Simulation summary

1. Ca3SSe2 [P-3m1], external pressure of 1 GPa: r²SCAN volume per atom 25 Å³ per atom